Computed values

Compound  Symmetry  Method  Volume [Å³ per atom]
Ba12IrAu6  R-3  r2SCAN  43
tetragonal yttrium silver telluride (Y$_5$AgTe$_4$)  No. 87  r2SCAN+rVV10  28
monoclinic lanthanum copper iridium oxide (La$_2$CuIrO$_6$)  No. 12  r2SCAN  13
tetragonal V$_4$Mo$_3$Al intermetallic  No. 123  r2SCAN  14
triclinic cesium plutonium oxide (CsPu$_2$O$_8$)  No. 1  r2SCAN  20
trigonal calcium actinium osmium oxide (CaAcOsO$_6$)  No. 149  r2SCAN  15
Ba4NiGa3  Pmm2  r2SCAN  33
Fe2Pd(P2O7)2  P21/c  r2SCAN+U  13